At the r2SCAN+U level, MgNi2O3 [#71] shows a bulk modulus of 197 GPa.